SrSnO3 [Imma], +2% biaxial strain in the (100) plane / SevenNet-l3i5 (machine-learned potential) / E_strain: 9.769 meV/atom / average in-plane stress (tensile positive): 5.506 GPa
Sr2Zn3Ga4Pb [P-4m2], +0.8% [110] uniaxial strain / PET-MAD-S 1.6 (machine-learned potential) / E_strain: 0.266 meV/atom / stress along the uniaxial loading direction (positive for tension): 0.495 GPa